According to r2SCAN meta-GGA, triclinic Hg<sub>3</sub>Cd<sub>3</sub>Sn<sub>2</sub>Se<sub>2</sub>Te<sub>6</sub> in P1 has an electron effective mass of 0.24 m_0.